Simulation summary

When Sb substituting for Fe in BaLa2FeS5 (I4/mcm) (1 in 4) is calculated with DFT (r2SCAN), the a-axis lattice constant is 8.040 Å, the cell parameter along the c axis is 13.83 Å, the average of the 4 shortest interatomic distances from the doping site is 2.510 Å and the per-atom volume change ΔV/V0 is 2.978 %.
We ran MS-B86bl on the neutral nitrogen interstitial (N_i) in Ta2V3Co (R-3m, rhombohedral) (24-atom cell, from the pure elements) (remark: doubtful: it includes the strain energy of another functional's geometry) and found that its formation energy E_f is -0.33 eV.
When Ti2ZnAl3 (P2/m) is calculated with DFT (r2SCAN), the density of states N(E) averaged over approximately EF ± 0.4 eV is 0.461 states/eV per atom.
We ran DFT (r2SCAN) on In substituting for Ge (4-fold site) in La2Zn4SnGe3 (C222) (1 in 9) (remark: doubtful: it includes the strain energy of another functional's geometry) and found that its energy of substitution is -0.16 eV.
We ran N12 on Zr2Fe3Si (P63/mmc) and found that its density of states N(E) averaged over approximately EF ± 0.4 eV is 0.763 states/eV per atom, its spin polarization near the Fermi level is -18.45 % and its largest atomic spin magnetic moment is 1.626 μB.
We ran HSE06+D3 on a 2D form of ordered PtS1.5Se0.5 (Cm, monoclinic) (2 layers) (remark: doubtful) and found that its E_vac − E_VBM is 6.45 eV.
When the (010) surface plane of Y6AuSe5 (C2/m, monoclinic) (6.1 Å film) is calculated with vdW-DF-C09, the density of states N(E) averaged over approximately EF ± 0.2 eV is 0.626 states/eV per atom.
When the (10-10) surface of ScTiIr (P-62m) (3.8 Å film) is calculated with DFT-LDA, the WF is 2.44 eV.